DFT results

Crystal, Symmetry, Functional, Remark, Top optical phonon [cm-1]
ordered LaAl1.5In0.5, No. 25, PET-OMat-S (machine-learned potential), without LO-TO splitting, 313
Ga5MgP4, No. 160, GFN1-xTB (tight binding), without LO-TO splitting, 327